Crystal	Symmetry	Theory	Result
Ag3Hg2In3Te8	P-4, #81	r2SCAN+rVV10	average Ag Bader charge 0.14 e; average Hg Bader charge 0.17 e; average In Bader charge 0.83 e; average Te Bader charge -0.41 e
TaNb4Ir5	P4/mmm	r2SCAN	average Ta Bader charge 1.33 e; average Nb Bader charge 1.22 e; average Ir Bader charge -1.24 e
CaLa2S4	Pnma, #62	r2SCAN+rVV10	average Ca Bader charge 1.56 e; average La Bader charge 1.92 e; average S Bader charge -1.35 e
HfTi2B6	P6/mmm, #191	r2SCAN	average Hf Bader charge 1.69 e; average Ti Bader charge 1.53 e; average B Bader charge -0.79 e
Be2(BO3)(OH)·H2O	Cc, #9	r2SCAN+rVV10	average Be Bader charge 1.76 e; average H Bader charge 0.64 e; average B Bader charge 2.43 e; average O Bader charge -1.57 e
C4H10N8O6	P-1, #2	r2SCAN+rVV10	average C Bader charge 1.45 e; average H Bader charge 0.54 e; average O Bader charge -0.79 e; average N Bader charge -0.80 e
Ca12Cu5In	Immm, #71	r2SCAN	average Ca Bader charge 1.16 e; average Cu Bader charge -1.86 e; average In Bader charge -2.94 e
Dy3Ir4Ge13	Pm-3n, #223	r2SCAN	average Dy Bader charge 1.66 e; average Ir Bader charge -1.17 e; average Ge Bader charge -0.02 e